DFT results

| Compound | Space group | Case | Theory | Adsorption energy of whole N2 in RPBE [eV] |
|---|---|---|---|---|
| YHf3N4 | P63/mmc | (0001) surface | RPBE | -0.97 |
| YNi5Si3 | Pnma | (010) surface | RPBE | -0.29 |
| Y4GeSe3(100) surface | I4/mmm, tetragonal | - | RPBE | -0.24 |
| TcMn2C(110) surface | Pnma, orthorhombic | - | RPBE | -0.38 |
| Cr3NiP4 | Pm | (101) surface | RPBE | -0.14 |
| CrSi2-type TaGe2(11-21) surface | - | - | RPBE | -0.68 |
| TaNiSi(210) surface | Pnma, orthorhombic | - | RPBE | -0.53 |
| Ru5Ir7 | Cm | (31-3) surface | RPBE | -0.42 |
| V11Ge8(100) surface | Pnma, orthorhombic | - | RPBE | -0.96 |
| Mn3NiP2 | Pmc21 | (010) surface | RPBE | -0.14 |
| MnCoAl2(102) surface | P4/mmm, tetragonal | - | RPBE | -0.16 |
| Nb5Os(001) surface | Cmmm, orthorhombic | - | RPBE | -1.93 |
| Ba6Mg23(100) surface | Fm-3m, cubic | - | RPBE | -1.12 |